Simulation summary

α-cristobalite SiO$_{2}$(101) with a single-silanol density of 4.9 nm⁻², band of the S-H stretch of weakly hydrogen-bonded SH bonded to Mo (one mode per cell) at the reacting site after the step O-MoOCl3* + H2S → O-MoOCl2(SH)* + HCl (earlier: MoOCl4 binds at O-H and loses Cl as HCl), simulation cell of 1.6 nm² / r²SCAN+rVV10 (remark: not checked against measurements; the product may have lower forms) / infrared intensity I$_{⊥}$ (per cell, field perpendicular to the surface plane) 7.5 km/mol